Calculated properties

When C3Ca3Se(11-20) surface in #187 (6.1 Å film) is calculated with DFT-PBEsol, the γ_surf is 0.97 J m-2.
We ran DFT-HSE06 on Cu6La2Sr(10-10) surface in #191 (6.4 Å film) (remark: doubtful: it includes the strain energy of another functional's geometry) and found that its γ_surf is 1.06 J m-2.
We ran DFT-r2SCAN on AsCu2SSe2(0 1 0) surface in #36 (11.0 Å film) and found that its γ_surf is 0.11 J m-2.
When Bi2Co2ScTa(1 0 0) surface in #31 (8.6 Å film) is calculated with DFT-PBEsol, the γ_surf is 1.63 J m-2.
We ran r2SCAN+D3(BJ) on CuPt4Sn(1 0 0) surface in #12 (8.8 Å film) and found that its γ_surf is 1.89 J m-2.
We ran DFT-HSE06 on the (100) surface of Ca2Pd2Ag in Immm (4.5 Å film) (remark: doubtful: it includes the strain energy of another functional's geometry) and found that its γ_surf is 0.90 J m-2.
We ran DFT-PBEsol on HLaS2(1 0 0) surface in #11 (15.6 Å film) and found that its γ_surf is 0.57 J m-2.
We ran DFT-r2SCAN on the (100) surface of ScCo2BSi in I4mm (3.6 Å film) and found that its γ_surf is 2.56 J m-2.
We ran rVV10 on L21 AlCu2Sc(1 1 0) surface (6.5 Å film) (remark: doubtful: it includes the strain energy of another functional's geometry) and found that its γ_surf is 1.60 J m-2.
When the (010) surface of NiPS in P21/c (10.9 Å film) is calculated with DFT-PBEsol, the γ_surf is 0.61 J m-2.
When InPdPt(0 1 0) surface in #12 (4.1 Å film) is calculated with BLYP (remark: doubtful: it includes the strain energy of another functional's geometry), the γ_surf is 0.78 J m-2.
When Cl6NaTl2Y(11-20) surface in #148 (7.5 Å film) is calculated with SOGGA (remark: doubtful: it includes the strain energy of another functional's geometry), the γ_surf is 0.23 J m-2.
When Co3CuNb2(0 1 0) surface in #40 (12.3 Å film) is calculated with DFT-HSE06 (remark: doubtful: it includes the strain energy of another functional's geometry), the γ_surf is 2.28 J m-2.
We ran Stillinger-Weber (force field) on Cd2STe4Zn3(11-20) surface in #160 (8.6 Å film) and found that its γ_surf is 0.60 J m-2.
We ran DFT-HSE06 on Al5RhRu4(1 1 0) surface in #123 (8.4 Å film) (remark: doubtful: it includes the strain energy of another functional's geometry) and found that its γ_surf is 2.48 J m-2.
We ran PET-OMat-S (machine-learned potential) on AgZr5(1 0 1) surface in #123 (12.2 Å film) and found that its γ_surf is 1.63 J m-2.